According to PBEsol, SiO2: α-quartz with 2 H added, in charge state +2, structure 8b0bdd has an energy referenced to the starting point of -0.84 eV.

According to PBEsol, Si: silicon with 2 B added and 1 Si removed, structure 88dee1 has an energy referenced to the starting point of 0.03 eV.

According to PBEsol, Cu: the Cu(111) surface with 1 O and 1 Si added, structure 8baf5b has an energy referenced to the starting point of 1.36 eV.

At the PBEsol level, GaN: GaN with 1 F, 1 Mg and 2 H added, and 1 Ga and 1 N removed, in charge state +1, structure 4ea67d shows an energy referenced to the starting point of -1.87 eV.

According to PBEsol, InAs: the InAs(110) surface with 1 O and 2 S added, structure f931d9 has an energy referenced to the starting point of 1.07 eV.

According to PBEsol, SiC: 4H-SiC with 3 Si added and 2 C removed, structure 995971 has an energy referenced to the starting point of 0.33 eV.

At the r²SCAN level, MgO: MgO with 1 B, 1 O and 2 H added, and 2 Mg removed, in charge state −1, structure d0785a shows an energy referenced to the starting point of -7.67 eV.

At the PBEsol level, AlN: AlN with 1 C and 2 O added, and 2 N removed, structure 9576e8 shows an energy referenced to the starting point of -1.51 eV.

At the PBEsol level, Al2O3: α-Al2O3 with 4 N added and 2 O removed, in charge state −2, structure 1d26dc shows an energy referenced to the starting point of -0.38 eV.

At the PBEsol level, Ru: the Ru(0001) surface with 1 Cl, 1 O and 2 H added, structure ebb8b1 shows an energy referenced to the starting point of -0.25 eV.

At the PBEsol level, HfO2: the (−111) surface of monoclinic HfO2 with 1 C, 2 F and 3 H added, structure af09ba shows an energy referenced to the starting point of -5.72 eV.

At the PBEsol level, BN: monolayer hexagonal BN with 3 C and 1 O added, and 3 B removed, structure 185332 shows an energy referenced to the starting point of -4.05 eV.